Compound; Symmetry; Method; ΔEf [eV atom⁻¹]
KCuZrC3N6; P63; r2SCANh; -0.4